a single Ru adatom at a B step (with a triangular microfacet) of Hf(0001) by r2SCAN+rVV10 (remark: this method missed its lab check on metal adatoms; the adatom is metastable, as it's lower once it enters or rearranges the surface; the slab's magnetism may be an artefact) => adsorption energy at the base of the step, with respect to an isolated atom (negative means binding) -7.477 eV
Co/Ni(100), single adatom at a close-packed step by RPBE (remark: the same calculation in r2SCAN+rVV10 missed its lab check on metal adatoms) => adsorption energy at the base of the step, with respect to an isolated atom (negative means binding) -3.907 eV
a single Cu adatom at a B step (with a triangular microfacet) of Re(0001) by r2SCAN+rVV10 (remark: this method missed its lab check on metal adatoms) => adsorption energy at the base of the step, with respect to an isolated atom (negative means binding) -4.146 eV
isolated Cu adatom at the B-type step (triangular microfacet) on Mg(0001) by r2SCAN+rVV10 (remark: this method missed its lab check on metal adatoms; the adatom is metastable, as it's lower once it enters or rearranges the surface) => adsorption energy at the base of the step, with respect to an isolated atom (negative means binding) -3.470 eV
isolated Sn adatom at the B-type step (triangular microfacet) on Cu(111) by r2SCAN+rVV10 (remark: this method missed its lab check on metal adatoms) => adsorption energy at the base of the step, with respect to an isolated atom (negative means binding) -4.403 eV
isolated Zr adatom at the B-type step (triangular microfacet) on Pd(111) by RPBE (remark: the same calculation in r2SCAN+rVV10 missed its lab check on metal adatoms; the adatom is metastable, as it's lower once it enters or rearranges the surface; the slab's magnetism may be an artefact) => adsorption energy at the base of the step, with respect to an isolated atom (negative means binding) -7.777 eV